At the LDA level, CsKHf2Te4 [Pm] (remark: doubtful: it includes the strain energy of another functional's geometry) shows a mixing energy relative to KHfTe2 and CsHfTe2 in the R3m structure of 11.22 meV atom⁻¹.